Zn<sub>2</sub>CdO<sub>3</sub> (P3m1, trigonal) (under biaxial strain of +1% in the (0001) plane) was studied in GGA-PBE (remark: doubtful: the gap is so narrow that the bands may be crossed or inverted), where its computed band gap equals 0.06 eV.
SnSe (Cmcm, orthorhombic) ([100] axis strained uniaxially by -1%) was studied in rVV10, where its computed band gap equals 0.36 eV. Experimentally, unstrained SnSe (Pnma) has a band gap of 0.9 eV (approximate).